SiO2(101) (α-cristobalite, 4.9 single silanols/nm²), band of the O-H stretch of weakly hydrogen-bonded OH bonded to Si (the lower in wavenumber of 2 such; one mode per cell) at the reacting site before the step O-SiMe3* + ZrCl4 → O-ZrCl3* + SiMe3Cl (earlier: SiMe3(NMe2) binds at O-H and loses NMe2 as HNMe2), computational cell 1.6 nm² in area by r2SCAN+rVV10 -> mean length of the bonds involved in the stretch 0.968 angstrom, Cartesian IFC between the bonded atoms in the bond direction 47.1 eV/Å², H···O hydrogen-bond length 2.34 angstrom
β-Si3N4(0001) with 6.0 NH2 and 6.0 NH per nm², band of the antisymmetric N-C stretch of CH3 bonded to N (one mode per cell) at the reacting site after the step N-Hf(NH2)(NMe2)2* + NH3 → N-Hf(NH2)2(NMe2)* + HNMe2 (earlier: Hf(NMe2)4 binds at N-H and loses NMe2 as HNMe2, then NH3 replaces the grafted group's NMe2 with NH2, releasing HNMe2), 1.5 nm² cell by rev-vdW-DF2 (remark: the product may have lower forms) -> mean length of the bonds involved in the stretch 1.452 angstrom